With r2SCAN, we obtain for Tm₅Pb₂Ge₂ in Cmce (remark: 4f moments left out) a net spin moment of 0.00 μB/atom.